Computed values

MoP (P-6m2), free-standing 0.65 nm thick (11-20) film, 4 atomic layers, with 5.6 F atoms/nm² adsorbed in an ordered layer on the top face | PBEsol on rescaled r2SCAN geometries | density of states at the Fermi energy per conductor atom: 0.698 states/(eV atom)
tetragonal Mo2N (I41/amd), freestanding 0.48-nm-diameter nanowire oriented along the [110] direction, 9 atoms per repeat, as Mo6N3 | PBEsol + non-self-consistent spin-orbit coupling on rescaled r2SCAN geometries (remark: partly reconstructed from the ideal cut; functionals differ widely on its moments) | Fermi-level DOS per atom: 0.332 states/(eV atom)